compound & system & method & remark & activation energy E$_{a}$ (reference: reactants adsorbed separately) [eV] \\
\hline
reaction Ta(N(CH3)2)4(NH2)* + H* → Ta(N(CH3)2)3(NH2)* + HN(CH3)2* on N-terminated ε-TaN(10-11) & - & rev-vdW-DF2 & this method missed its lab check; a much lower path may exist & 2.84 \\
reaction Mo(N(CH3)2)2* + H* → Mo(N(CH3)2)* + HN(CH3)2* on Mo/N-terminated β-Mo2N(001) & - & r2SCAN+rVV10//rev-vdW-DF2 & the same calculation in rev-vdW-DF2 missed its lab check; the saddle is only one stage's, and another may be higher; DFT didn't follow the whole path & 1.59 \\
*H$_{2}$O + *I → *HI + *OH on Rh(111) & - & optB88-vdW//rev-vdW-DF2 & the same calculation in rev-vdW-DF2 missed its lab check & 1.94 \\
Me-amd* + N$_2$H$_4$* → HMe-amd* + NH$_2$NH* on the Ir(111) surface & HMe-amd: N,N'-dimethylacetamidine, Me-amd: N,N'-dimethylacetamidinate & rev-vdW-DF2 & this method missed its lab check; the barrier may be too low, as DFT didn't follow the whole path & 0.66 \\